Calculated properties

hexagonal Li3Bi in P63/mmc, +2.4% [11-20] uniaxial strain; DFT (LDA); energy relative to the unstrained cell 2.305 meV/atom; uniaxial stress, positive in tension 1.595 GPa
HfTiS2Se2, sheet, uniaxial strain of +0.8% parallel to the shortest primitive vector; DFT-PBE; energy relative to the unstrained cell 0.344 meV/atom; uniaxial stress, positive in tension 0.516 N/m